self-trapped holes (a peroxide at charge +2) in amorphous Ga-Zn oxide (Ga:Zn = 1:1) / DD-PBE0 (remark: a learned potential made the glass; not checked against measurements, and a related check on crystals missed) / inter-site SD of the +2/0 charge transition level (CTL) for sites at the top of the VB: 0.24 eV / inter-site SD of the +2/0 charge transition level (CTL) with respect to E_VBM, for sites at the top of the VB: 0.21 eV